rev-vdW-DF2 gives tetragonal silicon(IV) sulfide (SiS2) (I-42d, No. 122) a density of 2.53 g/cm3 and a decomposition energy ΔE_d (compound minus competing phases) of 98 meV per atom. As measured, SiS2 (orthorhombic, Ibam) has a density of 2.04 g/cm³.
r²SCAN+rVV10 gives monoclinic Br1 N1 Ta1 (P2_1/m, No. 11) a density of 8.02 g/cm3, a crystal binding energy relative to isolated atoms of 6.06 eV/atom and a Fermi-level density of states of 0.138 per eV per atom.
optB86b-vdW gives monoclinic I3 O1 P1 (C2, No. 5) a density of 3.96 g/cm3 and a decomposition energy ΔE_d (compound minus competing phases) of 152 meV per atom.
r2SCAN meta-GGA predicts that cubic Cr1 K2 O6 Re1 (Fm-3m, No. 225) has a density of 5.93 g/cm3, a decomposition energy ΔE_d (compound minus competing phases) of 58 meV per atom and a crystal binding energy relative to isolated atoms of 5.04 eV/atom.
r2SCAN meta-GGA gives Li5ON (P63/mmc) a density of 1.84 g/cm3, a decomposition energy ΔE_d (compound minus competing phases) of 35 meV per atom and a crystal binding energy relative to isolated atoms of 3.29 eV/atom.
r2SCAN meta-GGA gives CaHfO3 (R32) a density of 6.63 g/cm3, a decomposition energy ΔE_d (compound minus competing phases) of 87 meV per atom and a crystal binding energy relative to isolated atoms of 6.96 eV/atom.
r2SCAN meta-GGA gives hexagonal lanthanum(III) fluoride (LaF3) (P6_3/mmc, No. 194) a density of 5.92 g/cm3, a decomposition energy ΔE_d (compound minus competing phases) of 19 meV per atom and a crystal binding energy relative to isolated atoms of 6.13 eV/atom. In experiments on LaF3 (P-3c1), the density is 5.94 g/cm³ (given as specific gravity) and the cohesive energy is 6.13 eV per atom (heats of formation).
r2SCAN meta-GGA gives hexagonal indium manganite (P6_3cm, No. 185) a density of 6.29 g/cm3, a decomposition energy ΔE_d (compound minus competing phases) of -9 meV per atom and a crystal binding energy relative to isolated atoms of 4.80 eV/atom.
r2SCAN meta-GGA predicts that Ra2PbTeO6 (R-3) has a density of 8.74 g/cm3, a decomposition energy ΔE_d (compound minus competing phases) of -37 meV per atom and a crystal binding energy relative to isolated atoms of 4.56 eV/atom.
GGA-PBE gives orthorhombic Gd1 Ni1 Sn1 (Pnma, No. 62) a density of 8.82 g/cm3, a decomposition energy ΔE_d (compound minus competing phases) of -77 meV per atom, a crystal binding energy relative to isolated atoms of 4.53 eV/atom and a Fermi-level density of states of 0.69 per eV per atom.
r²SCAN+rVV10 gives cubic Bi1 Cs2 F6 Li1 (Fm-3m, No. 225) a density of 5.77 g/cm3, a decomposition energy ΔE_d (compound minus competing phases) of 25 meV per atom and a crystal binding energy relative to isolated atoms of 4.01 eV/atom.
r2SCAN meta-GGA predicts that monoclinic vanadia (V2O5) (Cc, No. 9) has a density of 4.08 g/cm3 and a crystal binding energy relative to isolated atoms of 5.78 eV/atom. In the lab, V2O5 (orthorhombic, Pmmn) shows a cohesive energy of 3802 kJ/mol (atomization energy at 0 K). In the lab, V2O5 (rhombic, Pmmn) shows a density of 3.357 g/cm³ (291 K).
r2SCAN meta-GGA predicts that monoclinic C3 K2 O7 (C2, No. 5) has a density of 2.02 g/cm3, a decomposition energy ΔE_d (compound minus competing phases) of 44 meV per atom and a crystal binding energy relative to isolated atoms of 5.30 eV/atom.
r2SCAN meta-GGA predicts that URh2In (I4/mmm) has a density of 12.49 g/cm3, a decomposition energy ΔE_d (compound minus competing phases) of 34 meV per atom, a crystal binding energy relative to isolated atoms of 5.27 eV/atom and a Fermi-level density of states of 0.86 per eV per atom.
r2SCAN meta-GGA predicts that orthorhombic La2 Pt1 Si2 (Immm, No. 71) has a density of 7.61 g/cm3, a decomposition energy ΔE_d (compound minus competing phases) of 80 meV per atom, a crystal binding energy relative to isolated atoms of 5.58 eV/atom and a Fermi-level density of states of 0.84 per eV per atom.
GGA-PBE predicts that tetragonal La5 Sn3 (I4/mcm, No. 140) has a density of 6.67 g/cm3, a decomposition energy ΔE_d (compound minus competing phases) of -14 meV per atom, a crystal binding energy relative to isolated atoms of 4.54 eV/atom and a Fermi-level density of states of 1.37 per eV per atom.